First-principles data

crystal & symmetry & system & method & ¹⁷O Fermi contact term [MHz] & electron–nuclear dipolar coupling constant T for ¹⁷O (A∥ = A$_{iso}$ + 2T) [MHz] & electric quadrupole interaction constant eQV_zz/h of O-17 [MHz] & N↑ − N↓ in the atom's Voronoi cell [electrons] \\
\hline
monoclinic hafnia & P2$_1$/c & defect pair of a Ta substitutional on Hf and a H interstitial, charge -1, spin 1/2, about C1 symmetry, nucleus: O with 2 Hf at 2.02 to 2.12 Å and 1 Ta at 2.07 Å, 2.07 Å from the atom with the most spin & PBEsol on HSE06 geometries & 5.38 & -2.27 & -1.19 & 0.038 \\